Simulation summary

A (1 0 0) slab of CsRbBi$_2$S$_4$ (C2) (15.7 Å thick film) was studied in HSE06, where its calculated E$_g$ equals 2.51 eV.
Within r2SCAN, a N dopant on an O site in Ti$_3$SiO (Cmcm) (substitution level 1/6) is found to have a N(E) within ~0.4 eV of E$_F$ of 0.472 states/eV per atom.
A (010)-oriented film of Y$_2$GeAs (approximately 11 Å thick, indexed in the ordered unit cell, with Lu on the outermost Y sites) was studied in optB86b-vdW, where its calculated E$_g$ equals 0.00 eV.
Within HISS+SOC, the (100) surface of Ta2Nb (I4/mmm) (9.8 Å film) is found to have a calculated E$_g$ of 0.00 eV.
A (0 1 0) slab of La$_2$AlSi (Pmc2$_1$) (18.2 Å thick film) was studied in HISS+SOC, where its vacuum work function equals 3.43 eV.
Within r2SCAN, a neutral Mg monovacancy (next to 2 Cu and 10 Mg) in Mg$_{14}$CuAl (P$\bar{6}$m2) (48-atom host supercell) is found to have an avg. 1NN radial relaxation around the defect (+ outward, − inward) of -0.044 Å and a largest displacement magnitude among host-lattice atoms of 0.300 Å.
Within PET-OMAD-S (machine-learned potential), IrPtSi (F$\bar{4}$3m) is found to have a Hill-averaged shear modulus G$_H$ of 87.55 GPa, a Hill-averaged Young's modulus of 234.5 GPa, a single-crystal elastic constant C11 of 444.2 GPa, a single-crystal elastic constant C12 of 142.7 GPa, a single-crystal elastic constant C44 of 59.87 GPa and a Voigt-Reuss-Hill Poisson ratio ν$_{VRH}$ of 0.339.
Within r2SCAN+D4, a two-dimensional (2D) nanosheet of Sb₂SSeTe (Cm) (1L) (remark: doubtful) is found to have an electron affinity χ of 4.80 eV.
Ca$_2$HfO$_4$ (Pbam) was studied in r2SCAN, where its cell volume per atom equals 13.1 Å^3/atom.
A Ta dopant on a Nb site (6-fold site) in LuAlNb$_2$O$_8$ (P1) (substitution level 1/6) was studied in HSE06, where its a equals 3.858 Å, its lattice parameter b equals 6.645 Å, its cell length c equals 6.780 Å, its average distance from the impurity site to the 6 nearest atoms equals 2.022 Å and its change in cell volume per atom equals -0.032 %.
Ba$_3$Sr$_3$Sn$_2$O$_2$ (R$\bar{3}$m) was studied in OFR2, where its calculated E$_g$ equals 0.00 eV.
Neutral Ar in an interstitial position in Li$_3$ClI$_2$ (Imm2) (30-atom host supercell) was studied in DSH, where its calculated largest E$_g$ near the Fermi energy equals 6.749 eV and its calculated E$_{LUMO}$ − E$_{HOMO}$ equals 6.749 eV.
A F dopant on a Cl site in Cs$_2$SnCl$_2$At$_2$ (I4/mmm) (substitution level 1/10) was studied in r2SCAN-L (remark: doubtful: it includes the strain energy of another functional's geometry), where its energy of substitution equals -1.33 eV.
A neutral Pd-on-Sc antisite in ScPd4CuGa2 (P4/mmm) (32-atom cell, from the pure elements) was studied in r2SCAN, where its energy of formation equals 1.38 eV.
A neutral Ir monovacancy in BaIrRhP$_2$ (I$\bar{4}$m2) (25-atom host supercell) was studied in r2SCAN, where its avg. 1NN radial relaxation around the defect (+ outward, − inward) equals -0.096 Å and its largest displacement magnitude among host-lattice atoms equals 0.105 Å.
A (11$\bar{2}$0) slab of KLaS$_2$ (R$\bar{3}$m) (12.7 Å thick film) was studied in HISS+SOC (remark: doubtful: it includes the strain energy of another functional's geometry), where its surface formation energy equals 0.73 J/m2.
Within r2SCAN, a (10$\bar{1}$0) slab of ScAgSn (P6$_3$mc) (3.9 Å thick film) is found to have a mean nearest-neighbour distance of 2.817 Å, a film thickness t from the outermost nuclear positions of 2.881 Å and a shortest interatomic distance of 2.705 Å.
A neutral As monovacancy (site 2 of 3) in Al$_6$P$_2$As$_3$Sb (Pmm2) (pure-element reservoirs, 24-atom supercell) was studied in r2SCAN+D3(BJ)-ATM, where its energy of formation equals 4.36 eV.
Within HSE06, a vanadium dopant on a Mo site in monoclinic HfMo$_2$O$_8$ (C2/c) (substitution level 1/8) is found to have a calculated largest E$_g$ near the Fermi energy of 2.216 eV, a calculated E$_{LUMO}$ − E$_{HOMO}$ of 2.216 eV, a total magnetic moment per cell of 1 Bohr magnetons and a largest atomic spin magnetic moment of 0.802 Bohr magnetons.
Within PBEsol+DMFT, a Mg dopant on a Ni site in LaNiO$_2$ (P4/mmm) (substitution level 1/8) is found to have a largest long-lived d-shell local moment in the paramagnetic state of 0.903 Bohr magnetons and a largest equal-time local magnetic moment of any d shell of 1.094 Bohr magnetons.
Within PBEsol, Li$_4$Ti$_4$Pt$_4$Al$_3$Ga (I4mm) is found to have a N(E) within ~0.4 eV of E$_F$ of 0.502 states/eV per atom.
Within MACE-MPA-0+D3(BJ) (machine-learned potential), ordered In$_{0.6}$Al$_{0.4}$Sb (I$\bar{4}$m2) is found to have a cell volume per atom of 32.2 Å^3/atom.
Within r2SCAN+SOC, a P dopant on a Si site in Ge$_5$Si (R32) (substitution level 1/8) (remark: doubtful: it includes the strain energy of another functional's geometry) is found to have an energy of substitution of 0.56 eV.
Within MS2, Mn3FeAu8Zn4 (Pm-3m) is found to have a calculated E$_g$ of 0.00 eV.
A neutral Cu monovacancy (4-fold site) in Cu$_5$ZnO$_8$ (F$\bar{4}$3m) (28-atom host supercell) was studied in PBEsol, where its N(E) within ~0.4 eV of E$_F$ equals 0.714 states/eV per atom, its spin polarization near E$_F$ equals 25.71 %, its total magnetic moment per cell equals 10.53 Bohr magnetons and its largest atomic spin magnetic moment equals 0.592 Bohr magnetons.
Within r2SCAN, a (0001)-oriented film of Ta$_5$Mo$_2$ (t$_{film}$ ≈ 13 Å, surface ∥ parent {111}_cubic, outermost Ta → V) is found to have a N(E) within ~0.2 eV of E$_F$ of 0.913 states/eV per atom, a spin polarization near E$_F$ of 18.93 % and a largest atomic spin magnetic moment of 2.471 Bohr magnetons.
A (1 1 0) slab of BaSr$_4$Ca (P4/mmm) (6.7 Å thick film) was studied in r2SCAN, where its calculated E$_g$ equals 0.00 eV.
A neutral Mo vacancy (site 3 of 3) in WMo3S2Te6 (Cm) (24-atom cell) was studied in r2SCAN+rVV10, where its avg. 1NN radial relaxation around the defect (+ outward, − inward) equals 0.001 Å and its largest displacement magnitude among host-lattice atoms equals 0.525 Å.
A (0 0 1) slab of PdCuSn (I4/mmm) (6.8 Å thick film) was studied in HSEsol, where its calculated E$_g$ equals 0.00 eV.
Sc$_8$S$_4$AsSe$_7$ (C2) (dopants far apart) was studied in r2SCAN (remark: doubtful: the cell, or its vacuum, may be too small for this result), where its pair interaction energy (negative = attractive) equals -0.155 eV.
Within rVV10, a Hf dopant on a Zr site in Y$_4$ZrSi$_3$ (P$\bar{3}$1m) (substitution level 1/4) (remark: doubtful: it includes the strain energy of another functional's geometry) is found to have an energy of substitution of 0.19 eV.
Within HISS, delafossite AgAlO2 (R-3m) is found to have a median of the energy distribution of optical transitions of 7.371 eV.